Computed values

- Y2CuTe in R3m, No. 160, lattice parameters set to Y2PdTe values: r2SCAN+SOC density of states within about 0.2 eV of the Fermi level 0.757 states/eV per atom, mean Fermi velocity 2.941 10⁵ m/s
- Nb5Ag in Cmmm, No. 65, +3% axial strain in the [100] direction: SG4 calculated band gap 0.00 eV